a-InGaZnO4 obtained at a quenching rate of 270 K ps⁻¹, O atom (of those within 4 Å) whose 1s level changes most at an O vacancy (charge +2) / r²SCAN with a full core hole (remark: such values missed their lab check; a learned potential made the glass; some sites aren't minima in HSE06; some sites include a lasting rearrangement of the glass) / shift of the centroid of the O K-edge absorption (relative to the same atom without the defect, mean over 34 sites) -0.01 eV / shift of the centroid of the O K-edge absorption (relative to the same atom without the defect, lowest of 34 sites) -0.90 eV / shift of the centroid of the O K-edge absorption (relative to the same atom without the defect, highest of 34 sites) 0.60 eV / scatter (1σ) of the shift of the centroid of the O K-edge absorption (over 34 sites) 0.32 eV / shift of the centroid of the O K-edge absorption (relative to the same atom without the defect, mean over the 4 sites where it's bonded to 2 In and 1 Ga) -0.08 eV / shift of the centroid of the O K-edge absorption (relative to the same atom without the defect, mean over the 3 sites where it's bonded to 2 In and 2 Zn) 0.09 eV
amorphous InGaO_x (In/Ga = 1/2), O atom (of those within 4 Å) whose 1s level changes most at an O vacancy (charge 0) / LAK with a full core hole on r²SCAN geometries (remark: such values missed their lab check; a learned potential made the glass; some sites may ionize in a larger cell; some sites include a lasting rearrangement of the glass) / shift of the centroid of the O K-edge absorption (relative to the same atom without the defect, mean over the 3 sites where it's bonded to 2 In and 2 Ga) -0.26 eV / shift of the centroid of the O K-edge absorption (relative to the same atom without the defect, mean over the 14 sites where it's bonded to 1 In and 2 Ga) -0.06 eV